1. ScS in Fm-3m, No. 225, at the lattice parameters of LaS: DFT-PBE density of states N(E) averaged over approximately E_F ± 0.2 eV 1.009 states/eV per atom, average electron speed at the Fermi level 4.213 10⁵ m/s, G_H 7.47 GPa, E_Hill 17.39 GPa, elastic tensor component C11 10.61 GPa, elastic tensor component C12 7.61 GPa
2. Mg2FeB6 in C2/m: DFT-PBE density of states N(E) averaged over approximately E_F ± 0.2 eV 0.309 states/eV per atom, spin polarisation near the Fermi level -19.36 %, maximum local spin moment 2.140 μB
3. PtCo6Fe in P4/mmm, No. 123, biaxial ε_∥ = -0.75%, (110) plane: revPBE density of states N(E) averaged over approximately E_F ± 0.2 eV 1.143 states/eV per atom, spin polarisation near the Fermi level -64.24 %, maximum local spin moment 2.506 μB
4. NdLaH6 in R-3m, No. 166, under uniaxial strain of -3% in the [11-20] direction, other dimensions fixed: DFT-PBE (remark: doubtful) density of states N(E) averaged over approximately E_F ± 0.2 eV 0.163 states/eV per atom, spin polarisation near the Fermi level 85.94 %
5. dhcp Co in P63/mmc, No. 194: PBE+SOC density of states N(E) averaged over approximately E_F ± 0.2 eV 0.892 states/eV per atom, average electron speed at the Fermi level 3.044 10⁵ m/s, maximum local spin moment 1.658 μB; vs experiment: Co (phase not stated): ordered moment 1.71 μB (for Co, net of 3d and 4s parts, neutron diffraction)
6. Ti3NbSi3Ge in Pm, No. 6: DFT-PBE density of states N(E) averaged over approximately E_F ± 0.2 eV 0.591 states/eV per atom
7. SnGe in R-3m, -1.5% biaxial strain in the (0001) plane: DFT-PBEsol (remark: doubtful: the k-mesh, or the interpolation on it, may be too coarse) density of states N(E) averaged over approximately E_F ± 0.2 eV 0.050 states/eV per atom
8. TiHfSe2Te2, 2D sheet: DFT-PBEsol density of states N(E) averaged over approximately E_F ± 0.2 eV 0.340 states/eV per atom